First-principles data

- ZnCl2, two-dimensional structure, constrained to the NiCl2 lattice: DFT-PBE valence band maximum below the vacuum level 7.7 eV
- SnSe2, two-dimensional structure: DFT-PBEsol valence band maximum below the vacuum level 6.1 eV
- InGaS2, two-dimensional structure, uniaxial strain of -1.5% in the sheet plane, transverse to the shortest primitive vector: DFT-PBEsol (remark: doubtful) valence band maximum below the vacuum level 6.2 eV
- WMoS4, two-dimensional structure, uniaxial strain of -2% parallel to the shortest primitive vector: HSE06@PBE valence band maximum below the vacuum level 6.0 eV
- Zr2Se3S, sheet, +1.5% biaxial strain in its plane: DFT (LDA) valence band maximum below the vacuum level 5.9 eV
- GeS, two-dimensional structure, -1.5% in-plane biaxial strain: DFT-PBEsol valence band maximum below the vacuum level 4.9 eV
- SnSSe, sheet: DFT-PBE (remark: doubtful) valence band maximum below the vacuum level 6.4 eV
- PtTe2, sheet, +2% biaxial strain in its plane: optB88-vdW valence band maximum below the vacuum level 5.0 eV
- PtSe2, two-dimensional structure: DFT-PBE valence band maximum below the vacuum level 5.7 eV
- InSbSeTe2, two-dimensional structure: hybrid DFT (HSE06) valence band maximum below the vacuum level 5.3 eV
- SnGeBi4Te8, sheet, +2% uniaxial strain in its plane, at right angles to a shortest lattice vector, other dimensions held: DFT-PBEsol (remark: doubtful) valence band maximum below the vacuum level 5.2 eV
- Bi2Sb2STe5, two-dimensional structure: PBEsol+D3(BJ) (remark: doubtful) valence band maximum below the vacuum level 5.2 eV
- Al2SeS, sheet, -1% biaxial strain in its plane: DFT-PBE valence band maximum below the vacuum level 6.0 eV
- HfZrTiSe6, sheet, +0.75% biaxial strain in its plane: hybrid DFT (HSE06) valence band maximum below the vacuum level 5.8 eV
- Sn2SSe, two-dimensional structure, uniaxial strain of +1.6% in the sheet plane, transverse to the shortest primitive vector: DFT-PBEsol valence band maximum below the vacuum level 4.5 eV
- In3GaTe4, two-dimensional structure, +3% in-plane biaxial strain: hybrid DFT (HSE06) valence band maximum below the vacuum level 5.7 eV
- MoTe2, two-dimensional structure: WC valence band maximum below the vacuum level 4.9 eV
- InGaSe3, two-dimensional structure: HSE03 (remark: doubtful) valence band maximum below the vacuum level 6.7 eV
- TlI, sheet: HSEsol valence band maximum below the vacuum level 5.6 eV
- Bi5SbSeTe8, two-dimensional structure: PBE0@PBE valence band maximum below the vacuum level 5.8 eV
- As4S3Se3, two-dimensional structure, +1% in-plane biaxial strain: HSE06@PBE (remark: doubtful) valence band maximum below the vacuum level 5.7 eV
- MoSe2, two-dimensional structure: PBE+rVV10L valence band maximum below the vacuum level 5.3 eV
- MoS2, two-dimensional structure, constrained to the TaS2 lattice: DFT-PBEsol valence band maximum below the vacuum level 5.7 eV
- GeSb2Se2Te2, two-dimensional structure: hybrid DFT (HSE06) (remark: doubtful) valence band maximum below the vacuum level 5.5 eV
- Ge4S5Se3, two-dimensional structure, constrained to the Sn4S5Se3 lattice: DFT-PBE (remark: doubtful) valence band maximum below the vacuum level 6.1 eV
- ZrSnS4, two-dimensional structure: DFT (r2SCAN) valence band maximum below the vacuum level 6.9 eV
- Sn3PbS2Se2, two-dimensional structure, +4.5% in-plane biaxial strain: DFT (r2SCAN) (remark: doubtful) valence band maximum below the vacuum level 4.7 eV
- Sc2BiSbSe4Te2, two-dimensional structure, -1% in-plane biaxial strain: DFT-PBEsol (remark: doubtful) valence band maximum below the vacuum level 4.5 eV
- Zr2S2SeTe, sheet: DFT (r2SCAN) valence band maximum below the vacuum level 5.9 eV
- BiVBr6, sheet, +3% uniaxial strain along a shortest lattice vector, other dimensions held: DFT-PBEsol valence band maximum below the vacuum level 5.5 eV
- WSeTe, two-dimensional structure: DFT (r2SCAN) (remark: doubtful) valence band maximum below the vacuum level 4.7 eV
- GeBiInTe4, two-dimensional structure: DFT (r2SCAN) (remark: doubtful) valence band maximum below the vacuum level 5.5 eV